Simulation summary

Calculations on an O vacancy with added NH near the interface of amorphous SiO2 on amorphous InGaZnO4 (3.3 Å into the amorphous InGaZnO4 from interface 1) with HISS (remark: one site in one model; includes a wider rearrangement of the stack; not checked against measurements) yield a dissociation energy into the defect plus a free NH radical (positive if bound), charge +1 conserved of 2.30 eV, a dissociation energy into the defect plus a free NH radical (positive if bound), charge 0 conserved of 4.09 eV and a binding energy relative to an isolated NH radical (positive if bound) with the Fermi level at the conduction band minimum of amorphous InGaZnO4 of 4.09 eV.

Calculations on an O vacancy with added NH near the interface of amorphous Al2O3 on amorphous InGaZnO4 (0.4 Å into the amorphous Al2O3 from interface 2) with HISS (remark: one site in one model; the passivant doesn't stay bonded at the defect; not checked against measurements) yield a dissociation energy into the defect plus a free NH radical (positive if bound), charge +1 conserved of 4.14 eV.

Calculations on an O vacancy with added NH near the interface of amorphous HfO2 on amorphous In2O3 (0.6 Å into the amorphous In2O3 from interface 1) with r²SCAN (remark: one site in one model; a lower structure may be missing; not checked against measurements) yield a binding energy relative to an isolated NH radical (positive if bound) with the Fermi level at the conduction band minimum of amorphous In2O3 of 3.25 eV.